Task: estimate the LAK result for interstitial N in a Ti3AlC(001)/a-HfO2/Ti3AlC(001) stack (in the outermost electrode plane at interface 1, 7.2×10¹³ cm⁻²) (remark: one site in one model).
Answer: Bader charge of the N atom -2.18 e

Task: estimate the CCSD(T)//ωB97X-D3(BJ) result for the gas-phase dissociative electron attachment e⁻ + Zr(vinyl)Cl3 → Zr(vinyl)Cl2 + Cl⁻ (remark: not checked against measurements).
Answer: thermochemical threshold energy at 0 K 1.38 eV

Q: What does optB88-vdW//rev-vdW-DF2 give for CH3C* dissociation into CH3* and C* on Rh(111) (remark: the same calculation in rev-vdW-DF2 missed its lab check)?
A: The activation barrier from the adsorbed reactant is 1.72 eV.

Q: What does r2SCAN give for a Zn atom (bonded to 5 O; 3.12 Å from the defect) at interstitial H (charge -1; as H on metal; nearest metals Zn at 1.8 Å, Ga at 1.8 Å, In at 2.1 Å, In at 2.7 Å and Zn at 3.1 Å) in amorphous-phase InGaZnO4 (remark: such values missed their lab check; a learned potential made the glass; usually not the lowest form at this charge)?
A: The quadrupole coupling C_Q of ⁶⁷Zn is 11.4 MHz and the field-gradient asymmetry η is 0.67.

Q: What does r2SCAN-D4/SMD//B3LYP-D4 give for OH⁻-induced P–F cleavage of the [PH(O)2-F]⁻ anion in water (1 M etchant, +3 explicit H2O, direct reaction, no adduct formed) (remark: this method missed its lab check; continuum solvation is poor at so high a charge)?
A: The Gibbs energy of the reactant complex relative to the separated reactants (25 °C) is 25.4 kJ/mol, the Gibbs energy of the transition state relative to the separated reactants (P-O forms and P-F breaks, 25 °C) is 79.4 kJ/mol and the Gibbs energy of the product complex relative to the separated reactants (25 °C) is -43.1 kJ/mol.

Task: estimate the r2SCAN+rVV10 result for the reaction Cl* + H* → HCl(g) (recombinative desorption) with one atom from each of two neighbouring top atoms that aren't dimerised (GeH-Cl and GeH-H) on otherwise H-covered Ge(001)-2×1, strained by −1.5% in its plane (2.48 nm² cell) (remark: this method missed its lab check on barriers; a lower path may exist).
Answer: activation barrier 1.92 eV and reverse barrier (from the adsorbed products) 1.54 eV

Q: What does ωB97M-V//ωB97X-D3(BJ) give for the gas-phase reaction of IrCl(CO)2 with SiH4 giving the oxidative-addition product IrH(SiH3)Cl(CO)2 (remark: this method missed its lab check on transition metals' reaction enthalpies)?
A: The reaction enthalpy at 298 K is -122.3 kJ/mol, the Gibbs energy of reaction at 100 °C and 1 bar is -67.3 kJ/mol, the Gibbs energy of reaction at 200 °C and 1 bar is -52.2 kJ/mol, the Gibbs energy of reaction at 300 °C and 1 bar is -37.2 kJ/mol and the Gibbs energy of reaction at 400 °C and 1 bar is -22.3 kJ/mol.

Task: estimate the RPBE on r2SCAN geometries result for the point defect Cu_Si in TaSi2 (P6_222) (remark: not checked against measurements).
Answer: solution energy (against bulk Cu and bulk Si) 0.68 eV

Q: What does LAK give for an a-ZrO2 dielectric layer contacted on both sides by TiN(001) (interface #2) (remark: one small model of the interface; the same calculation in HSE06 failed its lab check on electron barriers)?
A: The hole barrier from the Fermi level to the oxide's VBM is 3.51 eV.

Task: estimate the PBEsol (partly with r2SCAN force constants) + T-matrix and Boltzmann transport result for a vacancy on O's site in monoclinic HfO2 (P21/c) (fourfold O site, charge +2, no free-carrier scattering, 1e20 defects/cm³, averaged over directions) (remark: the same calculation in r2SCAN missed its lab check on dopants that give free carriers; the defect's scattering is probably a little low; the host's anharmonic force constants fit less well than usual; a lower structure may have been missed; this charge state may not be the stable one).
Answer: lattice thermal conductivity at 200 K 15.1 W/(m K), lattice thermal conductivity at 400 K 8.00 W/(m K) and lattice thermal conductivity at 600 K 5.65 W/(m K)

Q: What does PBE0-D3(BJ)//ωB97X-D3(BJ) give for dissociative electron attachment to gas-phase SiF3(OSiH3) yielding F⁻ and SiF2(OSiH3) (remark: not checked against measurements)?
A: The thermochemical threshold energy at 0 K is 3.55 eV.

Q: What does HSE06 give for Rh2Si (Pnma) (remark: not checked against measurements; this method has a lower state, which isn't used)?
A: The ballistic conductance per area (across the (111) plane) is 0.456 ×10¹⁵ S/m² and the ballistic conductance per area (mean over all planes) is 0.467 ×10¹⁵ S/m².